First-principles data

Calculations on SiH(CH₃)₃(ads) on Si-precovered Ir(111) with an Si areal density of 7.8 × 10^14 cm⁻² (lateral cell area: 1.03 nm²) with rev-vdW-DF2 yield an intra-adsorbate C–Si bond length of 1.88 Å and an intra-adsorbate Si–H bond length of 1.51 Å.